Calculated properties

| Compound | Symmetry | Theory | Result |
|---|---|---|---|
| EuGe | Cmcm | DFT-r2SCAN | avg. Bader vol. (Eu) 22.5 Å³; avg. Bader vol. (Ge) 29.8 Å³ |
| Na2Ag2Br5 | Ima2 | r²SCAN+rVV10 | avg. Bader vol. (Na) 10.4 Å³; avg. Bader vol. (Ag) 20.6 Å³; avg. Bader vol. (Br) 37.9 Å³ |
| ordered ZrAs₀.₇₅P₀.₂₅ | R-3m | DFT-r2SCAN | avg. Bader vol. (Zr) 14.2 Å³; avg. Bader vol. (As) 26.1 Å³; avg. Bader vol. (P) 23.7 Å³ |
| Ba₃MgZn₇ | Cmcm | DFT-r2SCAN | avg. Bader vol. (Ba) 32.0 Å³; avg. Bader vol. (Mg) 10.0 Å³; avg. Bader vol. (Zn) 27.9 Å³ |